Formula; Symmetry; System; Theory; Remark; Result
Ca5In2N4; Cmce; (001) surface, ending in In over Ca; DFT-r2SCAN; -; In surface-atom displacement along the outward normal, referenced to the slab center 0.19 Å
InAl3P4; P-43m; P-site O; r²SCAN with HSE06 band edges; further charges may be stable; "E_ZPL (hole capture, initial charge -1) 1.40 eV; lattice reorganization energy λ (h⁺ capture, initial q = -1) 0.59 eV; mean phonon energy ħω for hole capture at q = -1 28 meV; HR factor S, lower limit (h⁺ capture, charge state -1) 20.9; classical hole capture barrier from the configuration coordinate diagram (initial charge -1) 0.27 eV; photoluminescence peak energy for radiative recombination of a valence-band hole with the defect in charge state -1 0.81 eV"
TiSn2O4; P42/mbc; (111) surface, ending in O over O (out of SnO), Sn (out of SnO) and Sn, from the bulk band edges; DFT-HSE06; -; electron affinity χ 3.28 eV
GdAl; Pbcm; (110) surface, ending in Gd over Gd and Gd; DFT-r2SCAN; -; local moment on the gadolinium atoms nearest the surface 7.44 Bohr magnetons
YB12; Fm-3m; dilute Al solute; DFT-r2SCAN; it replaces Y; "dissolution energy at saturation 3.23 eV; solute misfit volume -3.0 Å³ per solute atom; strongest impurity–vacancy binding energy (vacancy on a neighbouring site) 0.80 eV"
Ba2GeSb4S10; P42/mbc; Ba-on-Sb antisite defect, Wyckoff site 8h, x = 0.04, y = 0.84, z = 0, growth conditions giving the lowest defect formation energy; r²SCAN+rVV10 with HSE06 band edges; -; "charge-state +1 formation energy (EF at the VB maximum) 0.99 eV; charge-state -1 formation energy (EF at the VB maximum) 1.63 eV"
YSbS3; P21/m; Pm on Y's site, in the growth that favours it most; r²SCAN+rVV10 with HSE06 band edges; -; "charge-state +2 formation energy (EF at the VB maximum) 0.83 eV; charge-state 0 formation energy (EF at the VB maximum) 0.13 eV"
Sr6BiFe(BO3)6; R-3; (31-42) slab, 2 O termination above O; r²SCAN+U; -; "energy of occupied surface states above the valence band maximum 1.20 eV; energy separation of unfilled surface states below the conduction-band bottom 0.15 eV; isotropic part of the surface stress tensor (positive for tension) 0.3 N/m"